compound & space group & case & functional & substitution energy E_sub [eV] \\
\hline
BaSi₂ (barium silicide) & No. 166 & gallium incorporated on the silicon sublattice (site 2 of 2), 1 out of 16 & PET-OMat-S (machine-learned potential) & -0.20 \\
3R delafossite YCuO₂ & - & sulfur incorporated on the oxygen sublattice, 1 out of 26 & MACE-MPA-0 (machine-learned potential) & 3.19 \\